First-principles data

ωB97M-V/SMD//B3LYP-D4 run on first transition state in the aqueous cleavage of the Si-O bond of Si(CH(CH3)2)(OH)2-OSiH3 (a cluster model of a low-k film or a silane's monolayer) by F⁻, 3 further explicit waters, etchant at 1 mol/L, associative path; at this point: Si-F forms finished: Si-O Wiberg bond order (bond to the leaving group) = 0.62, intrinsic atomic orbital charge on the central Si = 1.79 e, intrinsic atomic orbital charge on the leaving O = -1.03 e, Si-F Wiberg bond order (forming bond) = 0.23
ωB97M-V/SMD//B3LYP-D4 run on the first transition state in the aqueous cleavage of the Si-O bond of SiF2-O in the ring SiF2O(SiH2O)4 (a cluster model of SiO2) by water, 3 further explicit waters, in pure water, associative path; at this point: Si-O forms finished: Si-O Wiberg bond order (bond to the leaving group) = 0.72, intrinsic atomic orbital charge on the central Si = 2.01 e, intrinsic atomic orbital charge on the leaving O = -1.02 e, Si-O Wiberg bond order (forming bond) = 0.24
ωB97M-V/SMD//B3LYP-D4 run on third transition state in the aqueous cleavage of the Si-O bond of Si(NHSiH3)2(OH)-OSiH3 (a cluster model of silicon oxynitride) by HF, 3 further explicit waters, etchant at 1 mol/L, associative path; at this point: Si-O breaks finished: Si-O Wiberg bond order (bond to the leaving group) = 0.16, intrinsic atomic orbital charge on the central Si = 1.86 e, intrinsic atomic orbital charge on the leaving O = -0.87 e
ωB97M-V/SMD//B3LYP-D4 run on intermediate formed during Si–O scission of Si(OSiH₃)(OH)₂-OSiH₃ (SiO₂ model cluster) by H₂F₃⁻ in water, 3 further explicit waters, etchant at 1 mol/L, associative path; at this point: adduct finished: Si-O Wiberg bond order (bond to the leaving group) = 0.53, intrinsic atomic orbital charge on the central Si = 1.90 e, intrinsic atomic orbital charge on the leaving O = -1.01 e, Si-F Wiberg bond order (new bond) = 0.47